First-principles data

formula  space group  system  functional  remark  result
Ga₂O₃ with an amorphous structure  -  Ga atom (bonded to 4 O; 3.40 Å from the defect) at interstitial H (charge -1; as a hydroxyl; nearest metals Ga at 2.4 Å, Ga at 2.6 Å, Ga at 2.8 Å, Ga at 2.8 Å and Ga at 2.9 Å)  LAK on r2SCAN geometries  such values missed their lab check; a learned potential made the glass; metals trap two of the electrons  C_Q(⁷¹Ga) -17.6 MHz
Si₀.₇₅Ge₀.₂₅(001)/SiO₂ interface with Si₀.₇₅Ge₀.₂₅ pseudomorphically strained to Si  -  Si dangling bond (backed by two Si and one Ge, a centre of the Pb family) near the interface, 0.9 Å into the Si0.75Ge0.25 from interface 1, total charge 0, reaction: Si• + H2 → Si-H + H  r2SCAN+rVV10  one path at one site in one model; the same calculation in HSE06 missed its lab check  reaction energy for infinitely separated reactants and products 1.20 eV
freestanding (111) membrane of 5 cation layers taken from the rhombohedral R3 polymorph of HfO₂  -  indexed on a 5.1 × 5.1 × 5.1 Å cell, with 2 × (O replaced by NH) on each face per 44 Å² cell, faces named by its polarization as cut  r2SCAN+rVV10  not checked against measurements  ΔE_bulk of the parent phase relative to the m-phase (P21/c) 189.1 meV per cation
H-decorated Σ3(112)/[11̄0] STGB in fcc-Al  -  interstitial, 5.12 solute atoms/nm²  r2SCAN + Landauer transport  this method missed its lab check on pure metals' clean boundaries; the solute changed the boundary's structure; may not be converged  increase in resistance-area product over the clean boundary 0.097 fΩ m²; RA product 0.435 fΩ m²; mean reflection coefficient for electrons 38.1 %; Landauer conductance per unit area 0.8754 ×10¹⁵ S/m²
alpha-quartz germanium dioxide  P3₁21, trigonal  fluorine–fluorine complex (F_O–F_O), lowest-energy structure taken separately for each charge  HSE06  the pair may not be bound; its two charges lie on unlike sites or axes; not checked against measurements  (+2/0) charge transition level above the VBM at -1.5% hydrostatic volume change 3.148 eV; (+2/0) charge transition level above the VBM at +1.5% hydrostatic volume change 3.123 eV; defect level E(+2/0) − Ev, (001) biaxial strain of -2% 3.179 eV; defect level E(+2/0) − Ev, (001) biaxial strain of +2% 3.080 eV; CTL (+2/0) from the valence band edge at -1% strain, [100] uniaxial loading, most favourable orientation 3.142 eV; CTL (+2/0) from the valence band edge at +1% strain, [100] uniaxial loading, most favourable orientation 3.128 eV
gas-phase reaction MoOF4 + Si(NH2)(OSiH3)3 → MoO(NHSi(OSiH3)3)F3 + HF  -  second reactant: a molecular model of an amino group on oxide; surface modeled: silicon oxynitride  ωB97X-D3(BJ)  the new group bends back onto the metal, which a surface may not allow  ΔSr(T = 298 K, P = 1 bar) -59.0 J/(mol K)
clean Si(111)-2×2 with adatoms  -  reaction SiCl4(g) → SiCl3* + Cl* (dissociative adsorption; SiCl3 goes to the Si rest atom and Cl to the Si adatom) at an adatom and the nearest rest atom (bare Si and bare Si), 1.54 nm² cell  transition-state theory on rev-vdW-DF2//r2SCAN+rVV10  r2SCAN+rVV10 missed its lab check on barriers; the saddle may be that of another motion; this method's largest rise lies between other states  log10 of the rate constant (s⁻¹) for reaction from the adsorbed state at 800 °C 10.7; log10 of the rate constant (s⁻¹) for reaction from the adsorbed state at 1000 °C 10.9
a-InGaZnO (In:Ga:Zn = 4:1:1)  -  O atom (neighbours In at 2.17 Å (which has 6 O), In at 2.19 Å (6 O), In at 2.35 Å (6 O), In at 2.40 Å (5 O); 3.86 Å from the defect) at an O vacancy (charge 0; the missing O was bonded to 4 In; nearest metals In at 1.8 Å, In at 2.0 Å, In at 2.4 Å, In at 2.7 Å and In at 3.6 Å), 1 eV broadening, energies calibrated against the measured ZnO peak  LAK with a full core hole on r2SCAN geometries  not checked against measurements; a learned potential made the glass; it may ionize in a larger cell  O K-edge σ_abs at peak 1 of 2 1.04 Mb; absolute height of the 2nd of 2 peaks in the oxygen K-edge absorption spectrum 0.93 Mb
Si2N2O  Cmc21  Al on Si's site next to N on O's site, charge 0, spin 1, about C1 symmetry, nucleus: Si with 4 N at 1.69 to 1.75 Å, 1.75 Å from the atom with the most spin  r2SCAN on HSE06 geometries  -  ∫(ρ↑ − ρ↓) dV over the atom's Voronoi cell -0.011 electrons
a single Pt adatom on Cu(100) under 3% of biaxial tension  -  -  r2SCAN+rVV10  this method missed its lab check on metal adatoms  adatom binding energy relative to the free atom (negative = bound) -5.502 eV
O vacancy decorated with NH near the interface of amorphous HfO₂ on amorphous Al₂O₃  -  0.1 Å into the a-Al₂O₃ from interface 1  TASK  one site in one model; shallow levels aren't counted; the passivant doesn't stay bonded at the defect; includes a wider rearrangement of the stack; a more oxidized form may be more stable  equilibrium trap charge state with EF at Ev of a-HfO₂ 6 e; equilibrium defect charge in the n-type limit, EF = EC of amorphous HfO₂ -2 e
reaction Rh(acac)(CO)2* + H* → Rh(CO)2* + Hacac* on Rh(100)  -  Hacac: acetylacetone (enol), acac: acetylacetonate  rev-vdW-DF2  this method puts whole depositions too far uphill  ΔE of reaction with adsorbates at infinite separation 0.12 eV